1. low-density a-InGaZnO₄ model with ρ = 4.75 g·cm⁻³, O atom (bonded to 3 In; 3.14 Å from the defect) at an O vacancy (charge 0; the missing O was bonded to 2 In and 1 Zn; nearest metals In at 1.8 Å, Zn at 2.2 Å, In at 2.5 Å, Ga at 3.3 Å and In at 3.6 Å): HSE06 on r²SCAN geometries (remark: such values missed their lab check; a learned potential made the glass; includes a lasting rearrangement of the glass) oxygen-17 quadrupolar coupling C_Q 5.88 MHz
2. non-crystalline In-Ga oxide of metal composition In:Ga = 3:1, O atom (bonded to 3 In; to 4 In without the defect; 3.30 Å from the defect) at an O vacancy (charge 0; the missing O was bonded to 2 In and 1 Ga; nearest metals Ga at 1.6 Å, In at 2.2 Å, In at 2.6 Å, Ga at 3.0 Å and In at 3.6 Å): r²SCAN (remark: such values missed their lab check; a learned potential made the glass) oxygen-17 quadrupolar coupling C_Q 3.43 MHz, quadrupole asymmetry parameter η 0.80
3. amorphous oxide with a metal composition of In:Ga:Zn = 10:1:1, O atom (bonded to 4 In at 2.17 to 2.41 Å), non-defective cell, melt-quench realization 2: HSE06 on r²SCAN geometries (remark: such values missed their lab check; a learned potential made the glass) oxygen-17 quadrupolar coupling C_Q -2.88 MHz
4. amorphous In-Ga-Zn oxide (In:Ga:Zn = 1:3:2), O atom (neighbours Ga at 1.85 Å (which has 4 O), Ga at 1.86 Å (4 O), Zn at 2.22 Å (4 O), Zn at 2.24 Å (4 O); 2.52 Å from the defect) at an O vacancy holding one H (charge +1; as H on metal; the missing O was bonded to 1 Ga and 3 Zn; nearest metals Ga at 1.7 Å, Zn at 2.1 Å, Zn at 2.1 Å, Zn at 2.3 Å and Ga at 3.0 Å): HSE06 on r²SCAN geometries (remark: such values missed their lab check; a learned potential made the glass) oxygen-17 quadrupolar coupling C_Q 3.68 MHz, quadrupole asymmetry parameter η 0.76
5. non-crystalline In-Ga oxide of metal composition In:Ga = 1:1, O atom (bonded to 1 In and 2 Ga; 2.93 Å from the defect) at interstitial H (charge -1; as a hydroxyl; nearest metals Ga at 2.6 Å, In at 2.6 Å, In at 2.6 Å, In at 2.7 Å and In at 3.2 Å): LAK on r²SCAN geometries (remark: such values missed their lab check; a learned potential made the glass; it may ionize in a larger cell; metals trap two of the electrons, and in HSE06 such forms are almost never as stable as charge +1) oxygen-17 quadrupolar coupling C_Q 5.48 MHz
6. non-crystalline In-Zn oxide of metal composition In:Zn = 5:1, O atom (bonded to 3 In at 2.04 to 2.14 Å), non-defective cell, melt-quench realization 1: r²SCAN with semicore states (remark: such values missed their lab check; a learned potential made the glass) oxygen-17 quadrupolar coupling C_Q 4.70 MHz